Computed values

According to ωB97M-V/SMD//B3LYP-D4, the third intermediate in the aqueous cleavage of the Zr-O bond of Zr(OSiH3)2(OH)-OSiH3 (a cluster model of a silicate of Zr) by H2O2 (keeping its O-O bond) (3 further explicit waters, etchant at 1 mol/L, a path on which the metal first binds the new group; at this point: with the bond whole and a new group other than water on the metal) has a Zr-O WBO (bond to leaving group) of 0.28, an IAO charge on the central Zr atom of 1.65 e and a charge of the departing O atom in the intrinsic atomic orbital basis of -0.85 e.
At the ωB97M-V/SMD//B3LYP-D4 level, the first intermediate in the aqueous cleavage of the Zr-O bond of Zr(OSiH3)2(OH)-OSiH3 (a cluster model of a silicate of Zr) by HF with H3O⁺ (3 further explicit waters, etchant at 1 mol/L, its parts already together, a path on which the metal first binds the new group; at this point: with the bond whole and a new group other than water on the metal) shows a Zr-O WBO (bond to leaving group) of 0.82, an IAO charge on the central Zr atom of 1.75 e, a charge of the departing O atom in the intrinsic atomic orbital basis of -0.93 e and a Wiberg bond order (WBO) of the new zirconium–fluorine bond of 0.24.